{"compound": "LaPO4", "space_group": "I41/a", "method": "PBEsol", "formation energy [eV/atom]": -3.07, "measured": "LaPO4 (monoclinic, P21/c): formation enthalpy = -1912.5 kJ/mol, or -3.3036 eV/atom (298 K)"}
{"compound": "tetragonal Sn2Pt5", "space_group": "P4/mmm, tetragonal", "method": "r2SCAN", "formation energy [eV/atom]": -0.39}